First-principles data

Formula	Case	Theory	Remark	log10 θ<sub>eq</sub> of the intact molecule at 250 °C, neglecting reactions
a-SiO<sub>2</sub> with an OH site density of 4.1 sites/nm²	RuO4 adsorbed on a full inhibitor layer of octylphosphonic acid (bound by OctPO3H2 + OH* → PC8H18O3* + H2O; 4.1 per nm²), surface cell area 1.45 nm², p = 10 Pa	transition-state theory on optB88-vdW//r2SCAN+rVV10	not checked against measurements; one patch of a glass that a learned potential made; the slab has a lower form; with estimated vibrations	-5.8